At the r2SCAN+U+rVV10 level, TlBa2MnCl8 (space group P-1, no. 2) shows a distance between the nearest manganese and chlorine atoms of 2.30 Å, a distance between the nearest barium and chlorine atoms of 2.98 Å and a distance between the nearest thallium and chlorine atoms of 3.07 Å. At the r2SCAN+rVV10 level, NiAuTe2 (space group R-3m, no. 166) shows a distance between the nearest gold and tellurium atoms of 2.58 Å and a distance between the nearest nickel and tellurium atoms of 2.59 Å. At the r2SCAN meta-GGA level, IrPd2Pt (space group P4mm) shows a distance between the nearest iridium and palladium atoms of 2.72 Å, a distance between the nearest iridium and platinum atoms of 2.72 Å and a closest Pd–Pd contact distance of 2.76 Å. According to r2SCAN+rVV10, Ce2PBr2 (space group P-3m1, no. 164) has a distance between the nearest cerium and phosphorus atoms of 2.91 Å and a distance between the nearest cerium and bromine atoms of 3.04 Å. According to r2SCAN+rVV10, NbTe2 (space group R3m) has a distance between the nearest niobium and tellurium atoms of 2.81 Å. According to r2SCAN+rVV10, Tl2BaTcBr8 (space group P2/m) has a distance between the nearest technetium and bromine atoms of 2.47 Å, a distance between the nearest thallium and bromine atoms of 3.17 Å and a distance between the nearest barium and bromine atoms of 3.24 Å. At the r2SCAN meta-GGA level, Tb-AV-22 (K3TbSi3O8(OH)2) shows a distance between the nearest hydrogen and oxygen atoms of 1.00 Å, a distance between the nearest silicon and oxygen atoms of 1.60 Å, a distance between the nearest terbium and oxygen atoms of 2.23 Å and a distance between the nearest potassium and oxygen atoms of 2.64 Å. According to r2SCAN+rVV10, RbZnScCl6 (space group P-31c, no. 163) has a distance between the nearest zinc and chlorine atoms of 2.46 Å, a distance between the nearest scandium and chlorine atoms of 2.49 Å and a distance between the nearest rubidium and chlorine atoms of 3.23 Å. At the r2SCAN meta-GGA level, Li5SnAs3 (space group C2/c, no. 15) shows a distance between the nearest tin and arsenic atoms of 2.57 Å and a distance between the nearest lithium and arsenic atoms of 2.61 Å. At the r2SCAN meta-GGA level, Mg8Pd2Al (space group C2/m, no. 12) shows a distance between the nearest magnesium and palladium atoms of 2.60 Å and a distance between the nearest magnesium and aluminum atoms of 2.91 Å. According to r2SCAN meta-GGA, Cr6GaSi (space group Pm-3, no. 200) has a closest Cr–Cr contact distance of 2.26 Å, a distance between the nearest chromium and silicon atoms of 2.58 Å and a distance between the nearest chromium and gallium atoms of 2.60 Å. According to r2SCAN meta-GGA, LaSb5O12 (space group R-3m) has a distance between the nearest antimony and oxygen atoms of 1.98 Å and a distance between the nearest lanthanum and oxygen atoms of 2.68 Å. At the r2SCAN meta-GGA level, Li2CeO3 (space group Cmmm, no. 65) shows a distance between the nearest lithium and oxygen atoms of 1.89 Å and a distance between the nearest cerium and oxygen atoms of 2.24 Å. At the r2SCAN meta-GGA level, AcUPO2 (space group Cmcm) shows a distance between the nearest uranium and oxygen atoms of 2.08 Å, a distance between the nearest actinium and oxygen atoms of 2.64 Å and a distance between the nearest uranium and phosphorus atoms of 2.84 Å. At the r2SCAN meta-GGA level, Ca2Ir4Ge3Sb (space group P-4m2, no. 115) shows a distance between the nearest iridium and germanium atoms of 2.46 Å, a distance between the nearest iridium and antimony atoms of 2.56 Å and a distance between the nearest calcium and germanium atoms of 3.24 Å. According to r2SCAN meta-GGA, Pm2Sm3PuN6 (space group C2/m, no. 12) has a distance between the nearest plutonium and nitrogen atoms of 2.45 Å, a distance between the nearest samarium and nitrogen atoms of 2.50 Å and a distance between the nearest promethium and nitrogen atoms of 2.54 Å. According to r2SCAN meta-GGA, Sr8RhPt2 (space group C2/m) has a distance between the nearest strontium and rhodium atoms of 2.90 Å and a distance between the nearest strontium and platinum atoms of 3.06 Å. According to r2SCAN meta-GGA, La4Sc (space group R-3m, no. 166) has a distance between the nearest lanthanum and scandium atoms of 3.52 Å and a closest La–La contact distance of 3.70 Å. At the r2SCAN+rVV10 level, Tl2AgBr3Cl (space group Amm2, no. 38) shows a distance between the nearest silver and chlorine atoms of 2.46 Å, a distance between the nearest silver and bromine atoms of 2.56 Å and a distance between the nearest thallium and chlorine atoms of 3.24 Å. At the r2SCAN meta-GGA level, pyrite-type MgSe2 shows a closest Se–Se contact distance of 2.38 Å and a distance between the nearest magnesium and selenium atoms of 2.73 Å. According to r2SCAN meta-GGA, Sc3AuSi3 (space group Pnma, no. 62) has a closest Si–Si contact distance of 2.34 Å, a distance between the nearest gold and silicon atoms of 2.46 Å and a distance between the nearest scandium and silicon atoms of 2.76 Å. According to r2SCAN meta-GGA, Sr4BiPt4O11 (space group P-1, no. 2) has a distance between the nearest platinum and oxygen atoms of 2.01 Å, a distance between the nearest bismuth and oxygen atoms of 2.07 Å and a distance between the nearest strontium and oxygen atoms of 2.49 Å. According to r2SCAN+U, SrAg2NpCl8 (space group P-1, no. 2) has a distance between the nearest silver and chlorine atoms of 2.49 Å, a distance between the nearest neptunium and chlorine atoms of 2.60 Å and a distance between the nearest strontium and chlorine atoms of 2.85 Å. According to r2SCAN+U, YCu3Ni4O12 (space group Im-3, no. 204) has a distance between the nearest copper and oxygen atoms of 1.86 Å, a distance between the nearest nickel and oxygen atoms of 1.93 Å and a distance between the nearest yttrium and oxygen atoms of 2.52 Å.